DFT results

r2SCAN+U predicts that n = 2 Ruddlesden–Popper Ti2Sr3O7(110) has a surface energy of 1.10 J/m2.
G0W0 with spin-orbit coupling gives Bi2Pt2O7 (bismuth platinate) in No. 227 a calculated band gap Eg of 1.69 eV.